First-principles data

Fe₄Ni₃ (11-20) (#160) (6.2 Å thick film) was studied in DFT-LDA, where its density of states within about 0.2 eV of the Fermi energy equals 1.086 states/eV per atom, its DOS spin polarization near EF equals -64.65 % and its maximum site-projected spin moment equals 3.073 μ_B.
Sc₃FeIn₃Ge₂ (10-10) (#189) (18.3 Å thick film) was studied in DFT (PBEsol), where its density of states within about 0.2 eV of the Fermi energy equals 0.616 states/eV per atom.
Within DFT (PBEsol), La₂PtGa (010) (#11) (13.0 Å thick film) is found to have a density of states within about 0.2 eV of the Fermi energy of 1.073 states/eV per atom.
Within r²SCAN+rVV10, YNiGe₂ (100) (#63) (4.0 Å thick film) is found to have a density of states within about 0.2 eV of the Fermi energy of 0.683 states/eV per atom.
Co₃Pt₃Ni₂ (100) (#71) (9.1 Å thick film) was studied in hybrid DFT (HSE06) (remark: doubtful: the cells may be in different spin or electronic states, so their differences needn't come from the stated change), where its density of states within about 0.2 eV of the Fermi energy equals 0.264 states/eV per atom, its DOS spin polarization near EF equals -6.81 % and its maximum site-projected spin moment equals 2.450 μ_B.
Within hybrid DFT (HSE06), Ti₂Ru₄PtAl₃ (11-20) (#160) (6.4 Å thick film) is found to have a density of states within about 0.2 eV of the Fermi energy of 0.338 states/eV per atom.
BaLaAu₂Sn₂ (#164) was studied in vdW-DF-C09, where its density of states within about 0.2 eV of the Fermi energy equals 0.563 states/eV per atom.
Within DFT (PBEsol), the (101) surface of Ti5AlPb2 (I4/mcm) (9.3 Å film) is found to have a density of states within about 0.2 eV of the Fermi energy of 1.371 states/eV per atom.
Nb₅Cr₄Fe (110) (#123) (6.5 Å thick film) was studied in DFT (PBEsol), where its density of states within about 0.2 eV of the Fermi energy equals 1.164 states/eV per atom, its DOS spin polarization near EF equals -7.95 % and its maximum site-projected spin moment equals 1.473 μ_B.
Within DFT (r2SCAN), La₅P₄S (100) (#139) (8.4 Å thick film) (remark: doubtful) is found to have a density of states within about 0.2 eV of the Fermi energy of 0.345 states/eV per atom.
Hf₃WC₄ (#12) was studied in r²SCAN+SOC, where its density of states within about 0.2 eV of the Fermi energy equals 0.281 states/eV per atom.
Co₃Si (#140) was studied in DFT (PBEsol), where its density of states within about 0.2 eV of the Fermi energy equals 1.317 states/eV per atom, its DOS spin polarization near EF equals -22.83 % and its maximum site-projected spin moment equals 0.678 μ_B.